Calculated properties

When a top Al atom (originally bonded to 4 F and 2 O) carrying 2 OCH3 (the surface has 2 F fewer) on amorphous AlOF (rebuilt surface geometry, in-plane cell area 1.39 nm²) is calculated with r2SCAN+rVV10 (remark: one site of one small amorphous model), the atomic charge of Al from Bader analysis is 2.61 e, the summed ligand Bader charge is -1.71 e, the outward movement of the Al atom is -0.12 Å, the minimum Al-surface bond length is 1.82 Å and the number of unbroken bonds between the Al atom and the surface is 3.
We ran r2SCAN+rVV10 on a top Al atom (originally bonded to 3 O and 3 F) carrying 3 OH (the surface has 3 F fewer) on fluorinated α-Al2O3(0001), θ(F) = 15.3 nm⁻² (periodic surface cell, 1.37 nm² in area) and found that its atomic charge of Al from Bader analysis is 2.60 e, its summed ligand Bader charge is -2.55 e, its outward movement of the Al atom is 0.08 Å, its minimum Al-surface bond length is 1.97 Å and its number of unbroken bonds between the Al atom and the surface is 3.